Computed values

When γ-Li2BeSiO4 (biaxial ε∥ = -1.5%, (001) plane) is calculated with DFT (PBEsol), the hole mass (harmonic mean over directions) is 2.101 m_e, the energy relative to the unstrained cell is 2.338 meV/atom and the mean in-plane stress, positive in tension is -2.411 GPa. When Sc5InN6 [Cmmm] is calculated with DFT-LDA (remark: doubtful: the gap is so narrow that the bands may be inverted), the hole mass (harmonic mean over directions) is 0.331 m_e. We ran DFT (PBEsol) on ordered Sc0.25Al0.75N [P3m1, No. 156] and found that its hole mass (harmonic mean over directions) is 1.333 m_e. When Li2BiNbO6 [Fm-3m, No. 225] (lattice fixed to that of Li2TaNbO6) is calculated with WC (remark: doubtful), the hole mass (harmonic mean over directions) is 1.536 m_e. When ordered In0.25Ga0.75Se [Cm, No. 8] (+0.75% uniaxial strain parallel to [100]) is calculated with PBE+D3, the hole mass (harmonic mean over directions) is 0.197 m_e. We ran BLYP on BaHfSi3O9 [P-6c2, No. 188] and found that its hole mass (harmonic mean over directions) is 2.857 m_e. We ran r2SCAN+rVV10 on WCrO6 [Amm2] and found that its hole mass (harmonic mean over directions) is 1.477 m_e. When Ag3NbSe4 [P-43m] is calculated with PBE+D3(BJ)-ATM, the hole mass (harmonic mean over directions) is 0.618 m_e, the shear modulus (Hill average) is 10.73 GPa, the Young's modulus (Hill average) is 28.10 GPa, the elastic constant C11 is 52.53 GPa and the elastic constant C12 is 10.60 GPa. When ordered GeSe0.25Te0.75 [C2/m, No. 12] is calculated with r2SCAN meta-GGA (remark: doubtful: the gap is so narrow that the bands may be inverted), the hole mass (harmonic mean over directions) is 0.021 m_e. When CsAu3O2 [P-3m1, No. 164] is calculated with TPSS, the hole mass (harmonic mean over directions) is 0.643 m_e. We ran r2SCAN meta-GGA on SiO2 [Fddd] (+1% biaxial strain in the (001) plane, other dimensions held) and found that its hole mass (harmonic mean over directions) is 2.402 m_e. When Sr2HfTiO6 [Amm2, No. 38] (+3% (001) biaxial strain, out-of-plane dimension fixed) is calculated with r2SCAN meta-GGA (remark: doubtful), the hole mass (harmonic mean over directions) is 1.484 m_e. We ran revPBE on Li2HfWO6 [P4/m] and found that its hole mass (harmonic mean over directions) is 1.804 m_e. We ran DFT-LDA on a nanosheet of ordered MoSe0.5S1.5 (uniaxially strained by +2.4% along a shortest lattice vector, transverse dimensions unchanged) and found that its hole mass (harmonic mean over directions) is 3.376 m_e. When tetragonal LiInO2 is calculated with DFT (PBEsol), the hole mass (harmonic mean over directions) is 1.017 m_e. When Sc2InAl2N5 [I4/mmm, No. 139] is calculated with optB88-vdW, the hole mass (harmonic mean over directions) is 0.343 m_e. We ran DFT-LDA on Sc2AlN3 [C2/m, No. 12] and found that its hole mass (harmonic mean over directions) is 0.306 m_e. When Zn4SbB3O10 [Cm, No. 8] is calculated with PBE+D3 (remark: doubtful), the hole mass (harmonic mean over directions) is 2.523 m_e. We ran DFT (PBEsol) on Y2HfSiO7 [Cm] (remark: doubtful) and found that its hole mass (harmonic mean over directions) is 1.666 m_e. When 4H-SiC (biaxial ε∥ = +3%, (0001) plane) is calculated with TASK, the hole mass (harmonic mean over directions) is 0.482 m_e. When unstrained SiC (4H, P63mc) is measured, the hole mass is 1 m_e (density-of-states). When ordered Sn0.5Si0.5O2 [P2, No. 3] is calculated with DFT (PBE) (remark: doubtful), the hole mass (harmonic mean over directions) is 5.091 m_e. When Sn2ZrHfO6 [Pmm2] is calculated with r2SCAN meta-GGA (remark: doubtful), the hole mass (harmonic mean over directions) is 0.542 m_e. When Zn2HfSiO6 [R3, No. 146] is calculated with PBE+U (remark: doubtful), the hole mass (harmonic mean over directions) is 1.394 m_e. When PF5 [P6_3/mmc, No. 194] is calculated with rev-vdW-DF2 (remark: doubtful), the hole mass (harmonic mean over directions) is 9.278 m_e. When Sr2MgWO6 [Fm-3m, No. 225] (pressure: 2 GPa) is calculated with DFT (PBE) (remark: doubtful), the hole mass (harmonic mean over directions) is 1.352 m_e. We ran DFT (PBEsol) on Na2TaNbO6 [P4/mmm] (-1.5% biaxial strain in the (001) plane) (remark: doubtful) and found that its hole mass (harmonic mean over directions) is 1.609 m_e. When LuSc3AlN5 [R3m, No. 160] is calculated with DFT (PBE) (remark: doubtful: the gap is so narrow that the bands may be inverted), the hole mass (harmonic mean over directions) is 0.390 m_e. When Ge2Y2Te5 [P-3m1, No. 164] is calculated with rVV10, the hole mass (harmonic mean over directions) is 1.235 m_e. We ran DFT (PBE) on CuCo4AlSe8 [F-43m] (remark: doubtful: the gap is so narrow that the bands may be inverted) and found that its hole mass (harmonic mean over directions) is 3.810 m_e. When Ba2ZrPbO6 [P4/mmm] is calculated with LDA (VWN), the hole mass (harmonic mean over directions) is 0.867 m_e. When YInGa2O6 [P-3m1, No. 164] (biaxial ε∥ = +1.5%, (0001) plane) is calculated with LAK, the hole mass (harmonic mean over directions) is 2.101 m_e. We ran DFT (PBE) on ZrCoAs [F-43m, No. 216] and found that its hole mass (harmonic mean over directions) is 1.232 m_e, its shear modulus (Hill average) is 81.13 GPa, its Young's modulus (Hill average) is 206.6 GPa, its elastic constant C11 is 269.9 GPa and its elastic constant C12 is 92.52 GPa.